DFT results

Calculations on a neutral indium vacancy defect (next to 3 In and 2 Zn) in BaZnIn<sub>6</sub> (P4/mmm, #123) (vs. pure elements, 32 atoms/cell) with HSE06 hybrid DFT (remark: doubtful: it includes the strain energy of another functional's geometry) yield an E<sub>f</sub> of 0.60 eV.

Calculations on neutral carbon on the nitrogen site (site 2 of 4) in Hf<sub>3</sub>Zr<sub>2</sub>CN<sub>4</sub> (R3m, #160) (vs. pure elements, 30 atoms/cell) with r2SCAN meta-GGA yield an E<sub>f</sub> of 1.45 eV.

With r2SCAN meta-GGA, we obtain for a neutral hafnium vacancy defect (14-fold site) in Hf<sub>6</sub>PtIn<sub>2</sub> (P-62m, #189) (vs. pure elements, 27 atoms/cell) an E<sub>f</sub> of 2.87 eV.

Calculations on a neutral S vacancy (site 1 of 6) in Cd4Hg3S6Se (R3m) (42-atom cell, from the pure elements) with TM (remark: doubtful: it includes the strain energy of another functional's geometry) yield an E<sub>f</sub> of 2.65 eV.

Calculations on a neutral Zn vacancy in Mg3Zn2Sn (P4/mmm) (54-atom cell, from the pure elements) with vdW-DF3-opt1 (remark: doubtful: it includes the strain energy of another functional's geometry) yield an E<sub>f</sub> of 0.33 eV.

Calculations on neutral antimony on the gallium site (site 2 of 4) in InGa<sub>4</sub>AlSb<sub>6</sub> (Pm, #6) (vs. pure elements, 24 atoms/cell) with DFT-LDA (remark: doubtful: it includes the strain energy of another functional's geometry) yield an E<sub>f</sub> of 1.34 eV.

Calculations on a neutral Ga-on-Se antisite (site 4 of 7) in In5Ga3TeSe7 (Pm) (32-atom cell, from the pure elements) with revTPSS (remark: doubtful: it includes the strain energy of another functional's geometry) yield an E<sub>f</sub> of 2.74 eV.

With r2SCAN+SOC, we obtain for a neutral Se interstitial in Zn6S4SeTe (Cm) (36-atom cell, from the pure elements) (remark: doubtful: it includes the strain energy of another functional's geometry) an E<sub>f</sub> of 2.38 eV.

Calculations on a neutral cadmium vacancy defect (site 4 of 4) in MgCd<sub>2</sub>S<sub>2</sub>Se (Cm, #8) (vs. pure elements, 36 atoms/cell) with DFT (PBEsol) yield an E<sub>f</sub> of 3.51 eV.

Calculations on a neutral lanthanum interstitial in La<sub>3</sub>GeSe<sub>2</sub> (Immm, #71) (vs. pure elements, 30 atoms/cell) with HSE06 hybrid DFT (remark: doubtful: it includes the strain energy of another functional's geometry) yield an E<sub>f</sub> of 4.23 eV.

Calculations on a neutral phosphorus vacancy defect (site 5 of 6) in InAlP<sub>2</sub> (Pmm2, #25) (vs. pure elements, 24 atoms/cell) with HSE06 hybrid DFT (remark: doubtful: it includes the strain energy of another functional's geometry) yield an E<sub>f</sub> of 3.58 eV.

With r2SCAN+D4, we obtain for neutral silicon on the copper site (next to 6 Cu and 6 Si) in Cu<sub>3</sub>Si<sub>2</sub> (R-3m, #166) (Si-rich limit, 35-atom supercell) an E<sub>f</sub> of 1.52 eV.

With r2SCAN meta-GGA, we obtain for neutral indium on the yttrium site in YInGeS<sub>4</sub> (P2<sub>1</sub>, #4) (vs. pure elements, 28 atoms/cell) (remark: doubtful: it includes the strain energy of another functional's geometry) an E<sub>f</sub> of 4.62 eV.

With r2SCAN meta-GGA, we obtain for neutral hafnium on the yttrium site in Y<sub>2</sub>HfN<sub>3</sub> (I4/mmm, #139) (vs. pure elements, 30 atoms/cell) an E<sub>f</sub> of 0.15 eV.

Calculations on a neutral copper interstitial in K<sub>2</sub>CuP (Cmcm, #63) (vs. pure elements, 32 atoms/cell) with r2SCAN+D3(BJ) yield an E<sub>f</sub> of 2.77 eV.

Calculations on a neutral copper interstitial in Cd<sub>7</sub>HgS<sub>7</sub>Se (R3m, #160) (vs. pure elements, 48 atoms/cell) with r2SCAN+SOC (remark: doubtful: it includes the strain energy of another functional's geometry) yield an E<sub>f</sub> of 1.62 eV.

Calculations on a neutral iridium vacancy defect in IrB<sub>3</sub> (P-6m2, #187) (Ir-rich limit, 72-atom supercell) with HSE06 hybrid DFT (remark: doubtful: it includes the strain energy of another functional's geometry) yield an E<sub>f</sub> of 0.34 eV.

With vdW-DF-C09, we obtain for neutral carbon on the nitrogen site in Nb<sub>2</sub>CN (P-6m2, #187) (vs. pure elements, 32 atoms/cell) (remark: doubtful: it includes the strain energy of another functional's geometry) an E<sub>f</sub> of 2.09 eV.

Calculations on a neutral Cl vacancy (1-fold site) in K2NbCl6 (P4/mnc) (36-atom cell, from the pure elements) with DFT (PBEsol) yield an E<sub>f</sub> of 2.89 eV.

Calculations on a neutral palladium vacancy defect in PdZn<sub>5</sub> (P-62m, #189) (Pd-rich limit, 36-atom supercell) with DFT-LDA (remark: doubtful: it includes the strain energy of another functional's geometry) yield an E<sub>f</sub> of 2.13 eV.

With r2SCAN+SOC, we obtain for a neutral nitrogen vacancy defect in ZrTiN<sub>2</sub> (I4<sub>1</sub>/amd, #141) (vs. pure elements, 32 atoms/cell) an E<sub>f</sub> of 3.27 eV.

With DFT-LDA, we obtain for a neutral carbon vacancy defect in Si<sub>5</sub>C (Cmc2<sub>1</sub>, #36) (C-rich limit, 60-atom supercell) (remark: doubtful: it includes the strain energy of another functional's geometry) an E<sub>f</sub> of 0.16 eV.

With r2SCAN meta-GGA, we obtain for a neutral aluminum vacancy defect (site 1 of 4) in IrCu<sub>2</sub>Al<sub>9</sub> (P4/mmm, #123) (vs. pure elements, 48 atoms/cell) an E<sub>f</sub> of 0.44 eV.

Calculations on a neutral gallium vacancy defect (9-fold site) in Sr<sub>2</sub>IrGa<sub>2</sub> (C2/m, #12) (vs. pure elements, 30 atoms/cell) with r2SCAN+SOC (remark: doubtful: it includes the strain energy of another functional's geometry) yield an E<sub>f</sub> of 1.37 eV.

With optPBE-vdW, we obtain for a neutral ruthenium vacancy defect in RuRh<sub>5</sub>Pd<sub>2</sub> (I4/mmm, #139) (vs. pure elements, 32 atoms/cell) (remark: doubtful: it includes the strain energy of another functional's geometry) an E<sub>f</sub> of 1.38 eV.

Calculations on a neutral arsenic interstitial in In<sub>8</sub>P<sub>6</sub>AsSb (Pm, #6) (vs. pure elements, 32 atoms/cell) with r2SCAN+SOC (remark: doubtful: it includes the strain energy of another functional's geometry) yield an E<sub>f</sub> of 3.10 eV.

With MS-B86bl, we obtain for a neutral N vacancy (next to 1 Mo and 5 W) in W3MoN4 (Pmn21) (32-atom cell, from the pure elements) (remark: doubtful: it includes the strain energy of another functional's geometry) an E<sub>f</sub> of -0.70 eV.

Calculations on a neutral oxygen vacancy defect (site 2 of 3) in monoclinic CoGeO<sub>3</sub> (vs. pure elements, 40 atoms/cell) with DFT (PBEsol) yield an E<sub>f</sub> of 2.96 eV.

With N12, we obtain for a neutral germanium vacancy defect (site 4 of 9) in Sn<sub>3</sub>Ge<sub>13</sub> (Cm, #8) (Sn-rich limit, 32-atom supercell) (remark: doubtful: it includes the strain energy of another functional's geometry) an E<sub>f</sub> of 2.28 eV.

Calculations on a neutral As-on-P antisite (site 3 of 4) in In5AlP4As2 (Pm) (24-atom cell, from the pure elements) with PET-OMat-S (machine-learned potential) yield an E<sub>f</sub> of 0.07 eV.

Calculations on a neutral As vacancy (site 1 of 6) in InGaAl4As6 (No. 8) (supercell size: 36 atoms, reference: pure elements) with r2SCAN meta-GGA yield an E<sub>f</sub> of 4.25 eV.

Calculations on neutral sodium on the scandium site in Cs<sub>2</sub>NaScH<sub>6</sub> (Fm-3m, #225) (vs. pure elements, 40 atoms/cell) with SCAN+rVV10 yield an E<sub>f</sub> of 6.10 eV.